r²SCAN, from the optical spectrum gives tantalum aluminum carbide (Ta₅AlC₄) (R3̄m) a free-carrier plasma energy of 3.25 eV.